First-principles data

crystal & space group & system & theory & remark & result \\
\hline
Al$_{3}$Ta (tantalum trialuminide) & I4/mmm, No. 139 & (110) slab, outer planes as cut: Al2/AlTa/Al2/AlTa at depths of 0.0/1.4/2.7/4.1 Å, axes: 3.8 × 3.8 × 8.6 Å & optB88-vdW//rev-vdW-DF2 & not checked against measurements & surface energy (at mid-range chemical potentials) 1.25 J/m² \\
rutile-phase TiO$_{2}$ & - & (111) film strained 50% of the way to the lattice of SnO2, space group Cc & PBEsol & not checked against measurements & lowest Γ-point optical phonon frequency (24-atom cell, no LO-TO splitting) 31 cm^-1; frequency of the hardest optical Γ mode in the 24-atom cell with no LO-TO correction 774 cm^-1 \\